Formula & Space group & Method & Mean electron mass [m_e] \\
\hline
Cs2Rb2CdP2 & R-3m & PBEsol & 0.29 \\